{"formula": "Hf2Ni3", "sg": "I4/mmm", "xc": "r²SCAN+rVV10", "remark": "the magnetic order is undecided", "largest atomic moment [μB]": 0.25, "magnetisation [T]": 0.00, "size of the spin polarisation at Fermi level [%]": 0.00, "lead of parallel spins over the best other order [meV per magnetic atom]": -1}
{"formula": "CdMgTeSe", "sg": "R3m", "xc": "phonons at Γ and the response to a field (r²SCAN+rVV10)", "static permittivity, as AMSET was given it": 8.5, "polar phonon's effective energy [meV]": 28}
{"formula": "GaLiSi2Se6", "sg": "Cc", "case": "(20-1) face", "xc": "r²SCAN", "surface energy [J/m2]": 0.27}
{"formula": "Sc4CSb2", "sg": "I4/mmm", "case": "wavelength: 633, thickness: 10", "xc": "GGA-PBEsol", "yellowness b*": -5, "chroma C*": 6, "share of sunlight that a flat surface absorbs [%]": 55, "transmittance of daylight through a film 10 nm thick [%]": 35, "width of the hyperbolic range of photon energy [eV]": 0.00, "contrast of the reflectance between polarisations at 633 nm [points]": 4}